Simulation summary

1. ordered Mg5.5Zn0.5NO10H7F4 (P1): r2SCAN+rVV10 atomic volume 10 Å^3/atom
2. (051)-oriented Li5AgIn4Al2Te12 surface (C2): r²SCAN E_surf 0.4 J m⁻²